amorphous InGaZnO4 of low density (4.75 g/cm³), O atom (of those within 4 Å) whose 1s level changes most at an O vacancy (charge 0)
functional: r²SCAN with half a core hole
remark: such values missed their lab check; a learned potential made the glass; some sites aren't minima in HSE06; some sites include a lasting rearrangement of the glass
O K-edge onset shift relative to the same atom without the defect, averaged over the 5 sites bonded to 2 In and 1 Ga: -0.37 eV
O K-edge onset shift relative to the same atom without the defect, averaged over the 5 sites bonded to 2 In and 1 Zn: -0.52 eV
site-matched ΔE_0 of the O K edge onset relative to the pristine host, averaged over 6 sites bonded to 1 In, 1 Ga and 1 Zn: -0.65 eV
O K-edge XAS center-of-mass shift vs. the same atom with no defect (avg. of 32 sites): -0.11 eV
shift of the intensity-weighted mean energy of the oxygen K-edge absorption from the same atom's defect-free value, minimum over 32 sites: -0.53 eV
O K-edge XANES centroid shift vs. the same atom without the defect (max of 32 sites): 0.46 eV

tungsten (Pm-3n, #223), Bi impurity
functional: DFT (r2SCAN)
remark: this method missed its lab check on differences between solutes
equilibrium activation enthalpy of vacancy-assisted diffusion, with its most stable site as the zero of energy: 6.01 eV

In interstitial in a-LaAlO3, charge q = +1, E_F − E_VBM = E_g/2, mean of the per-cell minimum-energy sites
functional: DD-PBE0 on r²SCAN geometries
remark: not checked against measurements; a learned potential made the glass
insertion energy relative to an isolated In atom: -1.17 eV

AlH3(N(CH3)3) adsorption on Al/Ru-terminated RuAl(110)
functional: rev-vdW-DF2
remark: this method missed its lab check
adsorption energy ΔE_ads (exothermic negative): -3.71 eV
E_f (vs. Al(s), CH4(g), NH3(g), H2(g)): -1.10 eV

amorphous In-Ga-Zn-O (In:Ga:Zn = 2:3:1), Ga atom (bonded to 4 O; 2.55 Å from the defect) at interstitial H (charge +1; as a hydroxyl; nearest metals Ga at 2.4 Å, In at 2.5 Å, Ga at 2.5 Å, Ga at 2.8 Å and Ga at 3.0 Å)
functional: LAK on r²SCAN geometries
remark: such values missed their lab check; a learned potential made the glass; includes a lasting rearrangement of the glass
⁷¹Ga quadrupolar coupling constant C_Q: 15.2 MHz

La_Hf–V_O complex at the 180° (110) domain wall in orthorhombic Pca2_1 Hf0.5Zr0.5O2, tetragonal pattern reversed, polar layers in register, cations ordered in planes alternating along c, charge +1, defect at (0, 0, 0) and (0.25, -0.25, -0.25) of the non-polar parent cell, 3-fold O site, one defect per 74 Å² of wall, wall moving with O crossing the cation plane
functional: LDA on r²SCAN+rVV10 geometries
remark: not checked against measurements; the defect changes its form as the wall passes; a layer can be half reversed, so the wall's places are only nominal; the wall slides freely from some places; depends on the cell's width; uncorrected for its images' field, which can attract the wall
overall energy barrier for the domain wall to pass the defect, easier direction: 1.020 eV
maximum cumulative energy rise as the domain wall passes the defect, harder direction: 1.433 eV

Nb5B6 (Cmmm), (110) top surface, current along [001], single crystal with fully diffuse surfaces, with the a axis shorter than b
functional: r²SCAN + a Boltzmann size-effect model
remark: not checked against measurements; its bulk resistivity comes from a calculation that missed its lab check
resistivity of a 5 nm wide square wire at 295 K: 43.4 μΩ·cm
resistivity of a 10 nm wide square wire at 295 K: 28.5 μΩ·cm
resistivity of a 20 nm wide square wire at 295 K: 20.8 μΩ·cm

gaseous NiCl2(thf), name: dichloro(tetrahydrofuran)nickel
functional: binary-encounter-Bethe (BEB) theory on G0W0 levels//ωB97X-D3(BJ)
remark: not checked against measurements
total electron impact ionisation cross-section at 12 eV: 0.544 Å²
total electron impact ionisation cross-section at 15 eV: 2.74 Å²
total electron impact ionisation cross-section at 20 eV: 7.03 Å²
total electron impact ionisation cross-section at 30 eV: 13.6 Å²
total electron impact ionisation cross-section at 50 eV: 19.6 Å²
total electron impact ionisation cross-section at 70 eV: 21.3 Å²